Calculated properties

crystal  space group  case  functional  remark  binding energy (positive for attraction) [eV]
cubic Cu (copper)  Fm-3m, #225  W_Cu-C_i pair, 108-site supercell, 1.90 Å apart, sharing 4 host neighbours, C beside 5 Cu  RPBE on rescaled r2SCAN geometries  not checked against measurements  1.300